Simulation summary

1. splitting of adsorbed MoO2Br2 into adsorbed MoOBr2 and one oxygen adatom on Si-terminated Mo3Si(110) with silicon predeposited at an areal density of 8.9 atoms/nm², cell cross-section 1.35 nm^2: harmonic transition-state theory on RPBE//rev-vdW-DF2 (remark: may be too fast, as any rise to the separated fragments isn't counted) log₁₀ of the forward rate constant k_f (s⁻¹) at 200 °C 10.9, log₁₀ of the forward rate constant k_f (s⁻¹) at 300 °C 11.2, log₁₀ of the forward rate constant k_f (s⁻¹) at 400 °C 11.5, base-10 logarithm of the reactive sticking coefficient at 300 °C -0.2
2. reaction C2H4* → 2 CH2* on Al-terminated D023-ZrAl3(110): harmonic transition-state theory on RPBE//rev-vdW-DF2 log₁₀ of the forward rate constant k_f (s⁻¹) at 200 °C -5.4, log₁₀ of the forward rate constant k_f (s⁻¹) at 300 °C -2.1, log₁₀ of the forward rate constant k_f (s⁻¹) at 400 °C 0.2, log10 of the site-normalized backward rate constant in s⁻¹ at unit coverages, 300 °C -7.4, base-10 logarithm of the reactive sticking coefficient at 300 °C -14.2
3. elementary step CH2C(CH)CH2* → CH2C(C)CH2* + H* on the Al/Cu-terminated η2-CuAl(001) surface, with cell axes ordered b < c < a: harmonic transition-state theory on rev-vdW-DF2 (remark: this method missed its lab check on barriers) log₁₀ of the forward rate constant k_f (s⁻¹) at 200 °C -1.1, log₁₀ of the forward rate constant k_f (s⁻¹) at 300 °C 1.4, log₁₀ of the forward rate constant k_f (s⁻¹) at 400 °C 3.2, log10 of the site-normalized backward rate constant in s⁻¹ at unit coverages, 300 °C 5.8
4. adsorbed CH3C(CH2)NH2 → adsorbed CH3C(CH)NH2 + adsorbed H on θ-CuAl2(101) with Al/Cu termination: harmonic transition-state theory on rev-vdW-DF2 (remark: this method missed its lab check on barriers) log₁₀ of the forward rate constant k_f (s⁻¹) at 200 °C 2.6, log₁₀ of the forward rate constant k_f (s⁻¹) at 300 °C 4.5, log₁₀ of the forward rate constant k_f (s⁻¹) at 400 °C 5.8, log10 of the site-normalized backward rate constant in s⁻¹ at unit coverages, 300 °C 4.2, base-10 logarithm of the reactive sticking coefficient at 300 °C -4.4
5. the reaction CH2CHCH* + O* → CHCHCH* + OH* on Rh(100): harmonic transition-state theory on RPBE//rev-vdW-DF2 (remark: a lower path, on which other bonds change too, may exist) log10 of the forward rate constant in site⁻¹ s⁻¹ at 200 °C and unit coverages -0.3, log10 of the forward rate constant in site⁻¹ s⁻¹ at 300 °C and unit coverages 2.0, log10 of the forward rate constant in site⁻¹ s⁻¹ at 400 °C and unit coverages 3.6, log10 of the site-normalized backward rate constant in s⁻¹ at unit coverages, 300 °C -0.8
6. reaction Ir(EtCp)(CO)2* → Ir(CO)2* + (EtCp)* on Ir(111): harmonic transition-state theory on optB88-vdW//rev-vdW-DF2 (remark: the same calculation in rev-vdW-DF2 missed its lab check on barriers; an adsorbate's ring lies on the surface, and has nearly left its metal) log₁₀ of the forward rate constant k_f (s⁻¹) at 200 °C 8.7, log₁₀ of the forward rate constant k_f (s⁻¹) at 300 °C 9.5, log₁₀ of the forward rate constant k_f (s⁻¹) at 400 °C 10.0
7. oxygen transfer from adsorbed HCO to the Si-terminated HfSi(210) surface (b < c < a setting) to form adsorbed CH: harmonic transition-state theory on rev-vdW-DF2 (remark: this method missed its lab check on barriers) log₁₀ of the forward rate constant k_f (s⁻¹) at 200 °C 6.1, log₁₀ of the forward rate constant k_f (s⁻¹) at 300 °C 7.3, log₁₀ of the forward rate constant k_f (s⁻¹) at 400 °C 8.2, log10 of the site-normalized backward rate constant in s⁻¹ at unit coverages, 300 °C -6.8
8. Langmuir–Hinshelwood step H2* + Cl* → HCl* + H* on Cl-precovered (8.6 Cl per nm²) Al/Sc-terminated Al3Sc(111), cell cross-section 1.16 nm^2: harmonic transition-state theory on optB88-vdW//rev-vdW-DF2 (remark: the same calculation in rev-vdW-DF2 missed its lab check on clean surfaces' barriers) log10 of the forward rate constant in site⁻¹ s⁻¹ at 200 °C and unit coverages -4.5, log10 of the forward rate constant in site⁻¹ s⁻¹ at 300 °C and unit coverages -2.0, log10 of the forward rate constant in site⁻¹ s⁻¹ at 400 °C and unit coverages -0.3, log10 of the site-normalized backward rate constant in s⁻¹ at unit coverages, 300 °C 7.5
9. surface reaction RuF5* → RuF4* + F* on CsCl-type RuSi (110), Ru/Si-terminated, carrying 10.3 F per nm² beforehand, cell cross-section 0.97 nm^2: harmonic transition-state theory on optB88-vdW//rev-vdW-DF2 (remark: the same calculation in rev-vdW-DF2 missed its lab check on clean surfaces' barriers; the surface itself rearranges; the layer rearranges into a lower form than its reference; an adsorbed state may be short-lived; the layer has a lower arrangement that the search missed; counts from the reactant's rearranged layer; the top may be too high, as its layer is in a higher form than the reactant's; the search may have missed a lower arrangement of the layer; may include a further rebuilding of the surface; the layer is metastable; no saddle was found on the path; may be too fast, as any rise to the separated fragments isn't counted) log₁₀ of the forward rate constant k_f (s⁻¹) at 200 °C 9.0, log₁₀ of the forward rate constant k_f (s⁻¹) at 300 °C 9.9, log₁₀ of the forward rate constant k_f (s⁻¹) at 400 °C 10.5
10. the reaction AlH(CH3)F* → AlHF* + CH3* on Al/Ru-terminated RuAl(110): harmonic transition-state theory on optB88-vdW//rev-vdW-DF2 (remark: the same calculation in rev-vdW-DF2 missed its lab check on barriers; only an estimate, as no saddle converged) log₁₀ of the forward rate constant k_f (s⁻¹) at 200 °C 10.3, log₁₀ of the forward rate constant k_f (s⁻¹) at 300 °C 10.6, log₁₀ of the forward rate constant k_f (s⁻¹) at 400 °C 10.9, log10 of the site-normalized backward rate constant in s⁻¹ at unit coverages, 300 °C 10.3, base-10 logarithm of the reactive sticking coefficient at 300 °C 0.0
11. Co(CO)3* → Co(CO)2* + CO* on Co-precovered, Si-terminated CoSi2(111) (2.7 Co/nm²), cell cross-section 1.12 nm^2: harmonic transition-state theory on r2SCAN+rVV10//rev-vdW-DF2 (remark: the same calculation in rev-vdW-DF2 missed its lab check on clean surfaces' barriers; may include the slab's own magnetism) log₁₀ of the forward rate constant k_f (s⁻¹) at 200 °C 10.9, log₁₀ of the forward rate constant k_f (s⁻¹) at 300 °C 11.3, log₁₀ of the forward rate constant k_f (s⁻¹) at 400 °C 11.5
12. the reaction Al(CH2CHCH2)(N(CH3)2)2* → Al(N(CH3)2)2* + CH2CHCH2* on Al-terminated Ni2Al3(10-11): harmonic transition-state theory on rev-vdW-DF2 (remark: this method missed its lab check on barriers; the barrier may be too low, as DFT didn't follow the whole path; the barrier may be far too high, as the path may not begin at the reactant's lowest pose) log₁₀ of the forward rate constant k_f (s⁻¹) at 200 °C 6.8, log₁₀ of the forward rate constant k_f (s⁻¹) at 300 °C 8.0, log₁₀ of the forward rate constant k_f (s⁻¹) at 400 °C 8.9, log10 of the site-normalized backward rate constant in s⁻¹ at unit coverages, 300 °C 4.1, base-10 logarithm of the reactive sticking coefficient at 300 °C 0.0
13. the reaction RuO(EtCp)* → RuO* + (EtCp)* on Ru(10-15): harmonic transition-state theory on RPBE//rev-vdW-DF2 (remark: an adsorbate's ring lies on the surface, and has nearly left its metal; the barrier may be too low, as DFT didn't follow the whole path) log₁₀ of the forward rate constant k_f (s⁻¹) at 200 °C 10.4, log₁₀ of the forward rate constant k_f (s⁻¹) at 300 °C 10.9, log₁₀ of the forward rate constant k_f (s⁻¹) at 400 °C 11.2
14. the reaction SiH3CH3* → CH3* + SiH3* on Ni-terminated δ-Ni2Si(100) (axes b < a < c) precovered with 5.7 Cl per nm², 1.05 nm² cell: harmonic transition-state theory on rev-vdW-DF2 (remark: this method missed its lab check on clean surfaces' barriers; the layer rearranges into a higher form than its reference, and a lower one may exist; the barrier may be too low, as DFT didn't follow the whole path) log₁₀ of the forward rate constant k_f (s⁻¹) at 200 °C -2.5, log₁₀ of the forward rate constant k_f (s⁻¹) at 300 °C 0.0, log₁₀ of the forward rate constant k_f (s⁻¹) at 400 °C 1.8, log10 of the site-normalized backward rate constant in s⁻¹ at unit coverages, 300 °C 1.9, log10 of the reactive sticking probability at 300 °C, assuming no blocking by the layer -3.9
15. reaction Co(CH3CH(CH3)NCHCNCH(CH3)CH3)* → Co* + CH3CH(CH3)NCHCNCH(CH3)CH3* on Co/Si-terminated CoSi(100) precovered with 12.8 Si per nm², cell cross-section 1.56 nm^2: harmonic transition-state theory on rev-vdW-DF2 (remark: this method missed its lab check on clean surfaces' barriers; the surface itself rearranges; the path may rise further; only an estimate, as no saddle converged) log₁₀ of the forward rate constant k_f (s⁻¹) at 200 °C 0.6, log₁₀ of the forward rate constant k_f (s⁻¹) at 300 °C 2.6, log₁₀ of the forward rate constant k_f (s⁻¹) at 400 °C 4.0
16. MoSi2(110) surface step SiH2Br2(a) → SiHBr2(a) + H(a) (tetragonal phase, Mo/Si-terminated): harmonic transition-state theory on r2SCAN+rVV10//rev-vdW-DF2 (remark: the same calculation in rev-vdW-DF2 missed its lab check on barriers; it probably has a faster way to split; no saddle was found on the path) log₁₀ of the forward rate constant k_f (s⁻¹) at 200 °C 13.0, log₁₀ of the forward rate constant k_f (s⁻¹) at 300 °C 13.1, log₁₀ of the forward rate constant k_f (s⁻¹) at 400 °C 13.1, log10 of the site-normalized backward rate constant in s⁻¹ at unit coverages, 300 °C 12.4, base-10 logarithm of the reactive sticking coefficient at 300 °C 0.0
17. *CH3CHNCH3 → *CH3CNCH3 + *H on NiAl(100) (Al-terminated): harmonic transition-state theory on RPBE//rev-vdW-DF2 log₁₀ of the forward rate constant k_f (s⁻¹) at 200 °C 10.0, log₁₀ of the forward rate constant k_f (s⁻¹) at 300 °C 10.6, log₁₀ of the forward rate constant k_f (s⁻¹) at 400 °C 11.1, log10 of the site-normalized backward rate constant in s⁻¹ at unit coverages, 300 °C 8.0, base-10 logarithm of the reactive sticking coefficient at 300 °C 0.0
18. the reaction Ni(CH3CH(CH3)NCHCHNC(CH3)CH3)* → Ni* + CH3CH(CH3)NCHCHNC(CH3)CH3* on Ni(111): harmonic transition-state theory on rev-vdW-DF2 (remark: this method missed its lab check on barriers; DFT didn't follow the whole path) log₁₀ of the forward rate constant k_f (s⁻¹) at 200 °C 3.7, log₁₀ of the forward rate constant k_f (s⁻¹) at 300 °C 5.1, log₁₀ of the forward rate constant k_f (s⁻¹) at 400 °C 6.0, log10 of the site-normalized backward rate constant in s⁻¹ at unit coverages, 300 °C 7.2
19. TaBr5* → TaBr4* + Br* on H-precovered, Al-terminated Al3Ta(110) (17.2 H/nm²), cell cross-section 1.4 nm^2: harmonic transition-state theory on r2SCAN+rVV10//rev-vdW-DF2 (remark: the same calculation in rev-vdW-DF2 missed its lab check on clean surfaces' barriers; the surface itself rearranges; the layer rearranges into a higher form than its reference, and a lower one may exist; it may split as it lands; the saddle has no imaginary mode on a rigid slab; the search may have missed a lower arrangement of the layer; may include a further rebuilding of the surface; the saddle is mainly another motion than the bond's breaking; may be too fast, as any rise to the separated fragments isn't counted) log₁₀ of the forward rate constant k_f (s⁻¹) at 200 °C 10.7, log₁₀ of the forward rate constant k_f (s⁻¹) at 300 °C 11.0, log₁₀ of the forward rate constant k_f (s⁻¹) at 400 °C 11.2
20. dissociation of adsorbed SiH4 into adsorbed SiH3 and adsorbed H on Si-terminated MnP-type RhSi(011) (axes b < a < c) precovered with 15.2 Si atoms/nm², cell cross-section 1.58 nm^2: harmonic transition-state theory on r2SCAN+rVV10//rev-vdW-DF2 (remark: the same calculation in rev-vdW-DF2 missed its lab check on clean surfaces' barriers) log₁₀ of the forward rate constant k_f (s⁻¹) at 200 °C 5.0, log₁₀ of the forward rate constant k_f (s⁻¹) at 300 °C 6.0, log₁₀ of the forward rate constant k_f (s⁻¹) at 400 °C 6.7, log10 of the site-normalized backward rate constant in s⁻¹ at unit coverages, 300 °C -2.5, base-10 logarithm of the reactive sticking coefficient at 300 °C -5.5
21. SiH(CH3)3(ads) → Si(CH3)3(ads) + H(ads) on Mo(110) at a (CH3)3CN precoverage of 2.9 nm⁻², cell cross-section 1.75 nm^2: harmonic transition-state theory on optB88-vdW//rev-vdW-DF2 (remark: the same calculation in rev-vdW-DF2 missed its lab check on clean surfaces' barriers; the saddle is mainly another motion than the bond's breaking; may be too fast, as any rise to the separated fragments isn't counted) log₁₀ of the forward rate constant k_f (s⁻¹) at 200 °C 4.3, log₁₀ of the forward rate constant k_f (s⁻¹) at 300 °C 5.3, log₁₀ of the forward rate constant k_f (s⁻¹) at 400 °C 6.1
22. the reaction Si(CH3)3(OH)* → Si(CH3)3* + OH* on W(110): harmonic transition-state theory on RPBE//rev-vdW-DF2 log₁₀ of the forward rate constant k_f (s⁻¹) at 200 °C 0.7, log₁₀ of the forward rate constant k_f (s⁻¹) at 300 °C 2.5, log₁₀ of the forward rate constant k_f (s⁻¹) at 400 °C 3.8, log10 of the site-normalized backward rate constant in s⁻¹ at unit coverages, 300 °C 3.3, base-10 logarithm of the reactive sticking coefficient at 300 °C -13.3
23. surface reaction CHNH2_ads → NH2_ads + CH_ads at the Si/Ti-terminated (0001) surface of Ti5Si3: harmonic transition-state theory on rev-vdW-DF2 (remark: this method missed its lab check on barriers; the program warned about an electronic state) log₁₀ of the forward rate constant k_f (s⁻¹) at 200 °C 6.8, log₁₀ of the forward rate constant k_f (s⁻¹) at 300 °C 8.1, log₁₀ of the forward rate constant k_f (s⁻¹) at 400 °C 8.9, log10 of the site-normalized backward rate constant in s⁻¹ at unit coverages, 300 °C -3.1
24. Co(CO)3(NO)* dissociation to Co(CO)3* and NO* on Al–Co-terminated CoAl(110) with an adlayer of 14.3 Al atoms nm⁻², cell cross-section 0.91 nm^2: harmonic transition-state theory on optB88-vdW//rev-vdW-DF2 (remark: the same calculation in rev-vdW-DF2 missed its lab check on clean surfaces' barriers; the surface itself rearranges; the layer rearranges into a lower form than its reference; an adsorbed state may be short-lived; only an estimate, as no saddle converged; may be too fast, as any rise to the separated fragments isn't counted) log₁₀ of the forward rate constant k_f (s⁻¹) at 200 °C 10.0, log₁₀ of the forward rate constant k_f (s⁻¹) at 300 °C 10.5, log₁₀ of the forward rate constant k_f (s⁻¹) at 400 °C 10.9